Calculated properties

We ran TASK on a (010)-oriented surface of ordered Sn$_{0.25}$Si$_{0.25}$Ge$_{0.5}$ (Pmc2$_1$, orthorhombic) (21.3 Å film, hydrogen-capped) and found that its theoretical bandgap energy is 0.8 eV.